Compound	Space group	Functional	Remark	Harmonic mean of the directional hole effective masses [mₑ]
Cs3Au2Cl2Br3	I4/mmm	PBEsol	doubtful	1.887
MgCd2PbSSe3	Pm	LDA	doubtful	0.530